Formula, Symmetry, Case, Theory, Remark, Result
LaScAl2, No. 123, "(110) face, film 10.0 angstroms in thickness", DFT (r2SCAN), -, density of states within about 0.2 eV of the Fermi energy 0.617 states/eV per atom
NaBaGaF6, P312, "neutral F interstitial, 27-atom cell, from the pure elements", DFT (r2SCAN), -, formation energy 0.24 eV
Y3Ir2NiAl3, P-62m, "(10-10) surface, 17.9 Å film", DFT (r2SCAN), -, density of states within about 0.2 eV of the Fermi energy 0.642 states/eV per atom
Rb2N3I, No. 127, "arsenic substituting for nitrogen (As_N) (5-fold site), 1 out of 12", WC, doubtful: it includes the strain energy of another functional's geometry, substitution energy 1.76 eV
Ba2In2Bi2P, No. 12, "(010) face, film 10.8 angstroms in thickness", r2SCAN+D3(BJ), doubtful, density of states within about 0.2 eV of the Fermi energy 0.292 states/eV per atom
Zr4GeP2, No. 11, "neutral zirconium vacancy (V_Zr) (next to 4 P), 28-atom supercell, referenced to the pure elements", DFT (r2SCAN), -, formation energy 3.18 eV
Sc3HfCu2, P4mm, -, DFT (r2SCAN), -, density of states within about 0.2 eV of the Fermi energy 0.986 states/eV per atom; spin polarization near E_F 20.03 %; shear modulus (VRH average) 42.59 GPa; VRH-averaged elastic modulus E 109.3 GPa; stiffness matrix element C11 143.4 GPa; stiffness matrix element C12 46.93 GPa
HfV8W3, No. 156, "neutral hafnium-on-vanadium antisite defect (Hf_V) (site 1 of 4), 36-atom supercell, referenced to the pure elements", mBEEF, doubtful: it includes the strain energy of another functional's geometry, formation energy 1.02 eV
YPt2Si, No. 62, "aluminum substituting for silicon (Al_Si), 1 out of 8", DFT (r2SCAN), -, density of states within about 0.4 eV of the Fermi energy 0.349 states/eV per atom
Bi2SnO5, Cmc21, -, DFT (r2SCAN), -, mean atomic volume 15.9 A^3/atom
Pb2SeTe, R3m, "(11-20) surface, 6.5 Å film", DFT-PBEsol, -, surface energy 0.34 J/m2
MgZn2HgSeTe3, Pm, -, DFT (LDA), -, hole effective mass (harmonic mean over directions) 0.425 m_0
ordered CuIn0.5Al0.5Te2, No. 82, "(100) face, film 9.1 angstroms in thickness", DFT-PBEsol, -, surface energy 0.60 J/m2
Ca2In, No. 62, -, DFT-PBEsol, -, density of states within about 0.4 eV of the Fermi energy 0.795 states/eV per atom
ordered W0.5Mo0.5SSe, No. 26, "2D sheet, 1 layer thick", vdW-DF3-opt2, -, hole effective mass (harmonic mean over directions) 0.513 m_0
LiBaGaP2, No. 12, -, PET-OMAD-S+D3(BJ) (machine-learned potential), -, mean atomic volume 20.4 A^3/atom
Lu2S2Te, Immm, "(010) surface, 13.1 Å film", DFT-PBEsol, -, theoretical electronic band gap 1.63 eV
CdZn2O3, No. 9, "neutral oxygen vacancy (V_O) (site 2 of 3), supercell of 36 atoms", DFT-PBEsol, -, theoretical largest energy gap near the Fermi level 0.999 eV; theoretical electronic gap between occupied and empty levels 0.999 eV
FrRbO4, C2/m, "F substituting for O (site 1 of 2), 1 in 16", DFT (r2SCAN), -, lattice parameter a 8.109 Å; unit-cell edge length b 4.298 Å; unit cell dimension c 8.503 Å; mean nearest-neighbor distance d_NN of the dopant site 1.490 Å; ΔV/V (per-atom volumes) 1.125 %
Pt4Ni5, C2/m, "(110) surface, 13.3 Å film", DFT-PBEsol, -, vacuum work function 5.29 eV
Pd4Te, No. 114, "(110) face, film 11.4 angstroms in thickness", DFT (r2SCAN), -, density of states within about 0.2 eV of the Fermi energy 0.810 states/eV per atom
U3O8, Cmcm, "Er substituting for U (site 1 of 3), 1 in 12", DFT-PBEsol, -, lattice parameter a 7.032 Å; unit-cell edge length b 11.38 Å; unit cell dimension c 8.270 Å; avg. dopant–NN distance (7 neighbors) 2.311 Å; ΔV/V (per-atom volumes) 0.217 %
LiSrCrF6, No. 149, "neutral interstitial chromium (Cr_i), supercell of 27 atoms", DD-RSH-CAM, -, theoretical electronic gap between occupied and empty levels 5.749 eV; net spin magnetic moment per cell 15 μB; largest on-site spin moment 3.771 μB
ordered In0.5Al1.5NP, No. 156, "(11-20) face, film 8.8 angstroms in thickness", vdW-DF-cx, doubtful: it includes the strain energy of another functional's geometry, surface energy 0.31 J/m2
Ge3As2P, No. 12, -, TASK, doubtful, electron effective mass m* 0.41 m_0
BaLa3, R-3m, "(11-20) surface, 11.2 Å film", hybrid DFT (HSE06), doubtful: it includes the strain energy of another functional's geometry, surface energy 0.60 J/m2
CoPtSe4, -, "Ga substituting for Co in a sheet, 1 in 6", hybrid DFT (HSE06), -, substitution energy -0.10 eV
MgYAu2Zn2, No. 164, "gallium substituting for zinc (Ga_Zn), 1 out of 12", DFT-PBEsol, -, density of states within about 0.4 eV of the Fermi energy 0.454 states/eV per atom
Ti5Fe4Ga, No. 123, "neutral gallium vacancy (V_Ga), supercell of 40 atoms", DFT-PBEsol, -, average outward breathing displacement of the defect's nearest neighbours -0.060 Å; maximum change in position of a host atom 0.099 Å
Tl2LiAgBr2Cl2, No. 25, -, hybrid DFT (HSE06), -, theoretical electronic band gap 2.94 eV
Pt2Au, I4/mmm, "(110) surface, 5.9 Å film", optB88-vdW, -, vacuum work function 5.91 eV
YSc4Al3N8, No. 160, -, DFT (r2SCAN), -, E_f -1.75 eV atom⁻¹